- Cs$_{6}$NaPb$_{5}$Br$_{18}$ (11$\bar{1}$) (P$\bar{1}$, triclinic): r2SCAN+rVV10 surface formation energy 0.2 J m-2
- Li$_{2}$SrSiO$_{4}$ (100) (Ama2, orthorhombic): r2SCAN surface formation energy 0.9 J m-2
- Hf18Nb3TlC14Sb13N (R3): a learned potential, on a structure that the potential relaxed and DFT didn't volume of the MLFF-optimized structure without DFT optimization 19.59 Å³/atom, E$_{f}$ (MLIP energy and geometry, not DFT-relaxed) -0.774 eV atom⁻¹, ΔE$_{MLIP}$ vs. competing phases (MLIP-relaxed, not DFT-relaxed) 104 meV/atom
- La$_{3}$O (P6$_{3}$/mcm, hexagonal): r2SCAN mass per unit volume 6.13 g/cm³, ΔE vs. competing phases 111 meV/atom, atomisation energy per atom 5.08 eV atom⁻¹, N(E$_{F}$) 0.60 per eV per atom
- Sr4PdO5 (I4/m), no spin: r2SCAN+rVV10 mass per unit volume 5.70 g/cm³, atomisation energy per atom 5.05 eV atom⁻¹, N(E$_{F}$) 1.093 per eV per atom
- In$_{3}$Hf$_{6}$N$_{4}$ (P$\bar{6}$m2, hexagonal): r2SCAN volume per atom 16 Å³/atom
- In$_{6}$As$_{2}$Se$_{5}$S (P1, triclinic): r2SCAN+rVV10 formation energy per atom -0.6 eV atom⁻¹
- monoclinic HoMoO4Cl(0 0 1) (C2/m): r2SCAN (remark: 4f levels left out) ionization potential 8.6 eV